We ran HSE06 + spin-orbit coupling on free carriers (electrons) in silver magnesium indium selenide AgMg<sub>2</sub>InSe<sub>4</sub> [I-42m, no. 121] and found that its highest power factor over relaxation time (300 K) is 1.7 ×10¹⁰ W/(m K² s), its highest power factor over relaxation time (600 K) is 4.6 ×10¹⁰ W/(m K² s) and its highest power factor over relaxation time (900 K) is 8.1 ×10¹⁰ W/(m K² s).